[DFT (r2SCAN)] alpha-quartz SiO2 (P3221, no. 154), As_Si–V_O center, spin-polarized, total moment 0 μB at charge state +1 and 1 μB at charge state 0, not the lowest-energy structure but a metastable one at charge state 0 (remark: one vibration describes it poorly; such barriers missed their lab check, and real ones can be far lower): ΔEb for hole capture, q = 0 (classical, from potential energy curves along the configuration coordinate) = 0.68 eV
[r2SCAN+rVV10] Al-doped polar orthorhombic Hf0.5Zr0.5O2 (Pca2₁) with Al on 6.25% of cation sites and charge-compensating vacancies on 1.56% of O sites, (001)-oriented film at -3% biaxial strain, single Hf15Zr15Al2O63 special quasirandom structure, lowest unconstrained polarization-switching path found for 32 formula units (remark: not checked against measurements): barrier height for polarization switching = 30.8 meV per formula unit
[rev-vdW-DF2] CHCHCCC(ads) → CHCHC(ads) + C2(ads) on mixed-terminated (Ni/Si) NiSi(111) (remark: this method missed its lab check; the surface itself rearranges): transition-state energy relative to the adsorbed reactant = 1.76 eV
[transition-state theory on optB88-vdW//r2SCAN+rVV10] clean TiN(100), MoCl5 adsorbed on a full inhibitor layer of trichloro(propyl)silane (bound by Si(nPr)Cl3 → SiC3H7Cl2* + Cl*; 1.7 per nm²), at a gas pressure of 10 Pa, in a 1.78 nm² simulation cell (remark: not checked against measurements; with estimated vibrations): log10(θ) at adsorption-desorption equilibrium for the intact molecule, 400 °C, reactions ignored = 0.0